Calculated properties

## Cs2Zn3ZrF12 [R-3m]
DFT (LDA) results
remark: doubtful: it includes the strain energy of another functional's geometry
enthalpy of formation: -2.98 eV per atom

## PtCu3Sn4 [P2/m]
PET-OMat-S (machine-learned potential) results
enthalpy of formation: -0.17 eV per atom

## In3Al2As3Bi2 [R3m]
DFT-PBE results
enthalpy of formation: -0.12 eV per atom

## Rb5PH2 [P4/mmm]
PET-MAD-S 1.6+D3(BJ) (machine-learned potential) results
enthalpy of formation: -0.20 eV per atom

## BaAl2HfO6 [R32]
DFT-PBE results
enthalpy of formation: -2.80 eV per atom

## Li3TaSe2Te2 [Cc]
MACE-MPA-0 (machine-learned potential) results
enthalpy of formation: -0.89 eV per atom

## LuTaO4 (lutetium tantalate) [P-4m2]
DFT-PBEsol results
enthalpy of formation: -3.25 eV per atom

## HfPt2Se6 [C2/m]
PBE+D3(BJ) results
enthalpy of formation: -0.64 eV per atom

## RuNiCo2 [P4/mmm]
WC results
remark: doubtful: it includes the strain energy of another functional's geometry
enthalpy of formation: 0.15 eV per atom

## HfNbSiGe [Pmmm]
rSCAN results
remark: doubtful: it includes the strain energy of another functional's geometry
enthalpy of formation: -0.35 eV per atom

## Rb2SrPbBr6 [P21/c]
DFT-PBE results
enthalpy of formation: -1.75 eV per atom

## D022 titanium trialuminide
SevenNet-0 (machine-learned potential) results
enthalpy of formation: -0.40 eV per atom
expt.: formation enthalpy -149.6 kJ/mol, or -0.38763 eV/atom (from fcc Al and alpha-Ti)

## Pt2Pd2GeSi3 [Pm]
PET-OMAD-S (machine-learned potential) results
enthalpy of formation: -0.63 eV per atom

## MnNiTe2 [P-3m1]
DFT-PBE results
remark: doubtful: it includes the strain energy of another functional's geometry
enthalpy of formation: -0.09 eV per atom

## Sb2ClBr5 [Amm2]
PET-OMAD-S (machine-learned potential) results
remark: doubtful: it includes the strain energy of another functional's geometry
enthalpy of formation: -0.72 eV per atom

## ordered SnSi1.5Ge0.5C2 [R3m]
rev-vdW-DF2 results
enthalpy of formation: 0.24 eV per atom